Simulation summary

(SCl2F)(AsF6) in P21, No. 4
functional: r2SCAN+D4
net moment: 0.0 μB per atom

scandium uranium oxide ScUO4 in P21/c, No. 14
functional: r²SCAN
net moment: 0.0 μB per atom

TlCu2VS4 in P2
functional: r²SCAN
net moment: 0.0 μB per atom

sodium molybdenum fluoride NaMo2F7 in Fm-3m, No. 225
functional: r2SCAN+U
net moment: 0.0 μB per atom

Bi2O3 in Fd-3m
functional: GGA-PBE
net moment: 0.0 μB per atom

Gd-Pd-Au compound GdPd2Au2 in C2/m, No. 12
functional: r²SCAN
net moment: 1.4 μB per atom

La2NBr3 in Ibam, No. 72
functional: r²SCAN
net moment: 0.0 μB per atom

sodium hafnium oxide Na6HfO5 in I4mm, No. 107
functional: HSE
net moment: 0.0 μB per atom

Hg5Ge2Se8 in P-4
functional: r²SCAN
net moment: 0.0 μB per atom

Cd2Os(CN)6 in R-3
functional: r²SCAN
net moment: 0.0 μB per atom

Gd2PBr2 in P3m1, No. 156
functional: r2SCAN+rVV10
net moment: 0.1 μB per atom

lutetium platinum oxide LuPt2O4 in I41/a, No. 88
functional: r²SCAN
net moment: 0.0 μB per atom